DFT (LDA) gives NbZr₅C₂N₄ (P6̄m2) an electronic density of states near the Fermi level (within about 0.4 eV) of 0.258 states/eV per atom.